Calculated properties

* PtCu5 (space group P-62m): r2SCAN phonon-limited resistivity at 300 K 3.7 μΩ cm
* B$_4$HfTi (space group Immm, no. 71): r2SCAN phonon-limited resistivity at 300 K 6.0 μΩ cm
* SrZn2Ag3 (space group P6/mmm): r2SCAN phonon-limited resistivity at 300 K 9.6 μΩ cm
* HfN$_2$Sc (space group R-3m, no. 166): PBEsol phonon-limited resistivity at 300 K 9.8 μΩ cm